Computed values

[r²SCAN+rVV10] CdI2-type HfS₂, Si on the S site (remark: this charge state isn't settled): d_min(Si–Hf), q = -1 = 2.64 angstrom, off-centre displacement of the Si atom at charge -1 = 0.32 angstrom, d_min(Si–Hf), q = -2 = 2.56 angstrom, off-centre displacement of the Si atom at charge -2 = 0.28 angstrom